* extra hydrogen atom in an interstitial position near the SiO2/SiC(1-100) boundary (4H polytype), z = 1.8 Å into a-SiO2 (z = 0 at interface 2), nearest bonded atoms 1 O at q = +1 and 1 C at q = -1: hybrid DFT (HSE06) (remark: one site in one model; the H stays a proton, with its electrons on the stack's own atoms; this method missed its lab check) (+1/0) charge transition level above the VBM of 4H-SiC 0.93 eV, thermodynamic charge-transition level ε(+1/0) below the conduction-band minimum of 4H-SiC 2.20 eV, (+1/0) charge transition level above the a-SiO2 VBM 3.38 eV, conduction band minimum of amorphous SiO2 minus the (+1/0) charge transition level 4.09 eV